GaGe2SbTe5 (space group P3m1, no. 156) / rSCAN / density of states within about 0.2 eV of the Fermi energy: 0.245 states/eV per atom
In2PSb (space group R3m) / rSCAN / density of states within about 0.2 eV of the Fermi energy: 0.033 states/eV per atom
Cu3PS4 (space group Pm), -1.6% biaxial strain in the (001) plane / DFT (r2SCAN) / density of states within about 0.2 eV of the Fermi energy: 0.378 states/eV per atom / strain energy E_s: 5.096 meV atom⁻¹ / mean biaxial stress (tension positive): -2.743 GPa
CaCdGe (space group P-62m, no. 189) / DFT-PBEsol (remark: doubtful) / density of states within about 0.2 eV of the Fermi energy: 0.107 states/eV per atom
PtTe4V (space group P2/m, no. 10), ε_[001] = -0.75%, uniaxial / PBE+D3(BJ) / density of states within about 0.2 eV of the Fermi energy: 0.594 states/eV per atom / spin polarization around the Fermi energy: 46.15 % / largest on-site spin moment: 1.614 μ_B / strain energy E_s: 0.267 meV atom⁻¹ / tension-positive uniaxial stress: -0.359 GPa
monoclinic tungsten diphosphide / vdW-DF-C09 / density of states within about 0.2 eV of the Fermi energy: 0.264 states/eV per atom
CrMo3N4 (space group P-3m1, no. 164) / DFT (r2SCAN) / density of states within about 0.2 eV of the Fermi energy: 0.565 states/eV per atom
TiZr2NbSi4 (space group Pmmm), -1.2% biaxial strain in the (001) plane / DFT-PBEsol / density of states within about 0.2 eV of the Fermi energy: 0.482 states/eV per atom / strain energy E_s: 2.531 meV atom⁻¹ / mean biaxial stress (tension positive): -2.041 GPa
HfLiZr2 (space group Pmm2, no. 25), ε_[001] = +1.5%, uniaxial / DFT-PBE / density of states within about 0.2 eV of the Fermi energy: 1.219 states/eV per atom / mean Fermi velocity ⟨v_F⟩: 2.487 10⁵ m/s
BaNiSTe (space group Pmm2, no. 25), 1 GPa / DFT-PBE (remark: doubtful: the average over energy may be far from the value at the Fermi level itself, and can even change the other way) / density of states within about 0.2 eV of the Fermi energy: 0.587 states/eV per atom
O4TiV (space group I-4m2, no. 119) / LAK / density of states within about 0.2 eV of the Fermi energy: 0.523 states/eV per atom / spin polarization around the Fermi energy: 99.99 % / largest on-site spin moment: 1.042 μ_B
CGe3Si4 (space group P-43m, no. 215), +1% (111) biaxial strain / LDA+SOC (remark: doubtful) / density of states within about 0.2 eV of the Fermi energy: 0.062 states/eV per atom
TaS2, sheet / DFT (r2SCAN) / density of states within about 0.2 eV of the Fermi energy: 0.731 states/eV per atom / average in-plane Young's modulus of the sheet: 112.8 N/m
AlI2Pd5, two-dimensional structure, uniaxial ΔL/L_0 = -0.75% along the in-plane direction orthogonal to a shortest lattice vector / DFT-PBEsol / density of states within about 0.2 eV of the Fermi energy: 0.379 states/eV per atom / strain energy E_s: 0.296 meV atom⁻¹ / in-plane uniaxial stress (+ tensile, − compressive): -0.599 N/m
Ag3Fe (space group Fm-3m, no. 225) / DFT-PBE / density of states within about 0.2 eV of the Fermi energy: 0.787 states/eV per atom / mean Fermi velocity ⟨v_F⟩: 3.965 10⁵ m/s / spin polarization around the Fermi energy: -62.34 % / largest on-site spin moment: 2.969 μ_B
PtSe4Zr (space group P-3m1, no. 164), ε_[11-20] = -3%, uniaxial / LDA (VWN) / density of states within about 0.2 eV of the Fermi energy: 0.188 states/eV per atom